Q: What does DFT-r2SCAN give for HfTiPdZn in P4mm (1 + 1 superlattice) (remark: doubtful: it includes the strain energy of another functional's geometry)?
A: The formation enthalpy is -0.38 eV per atom.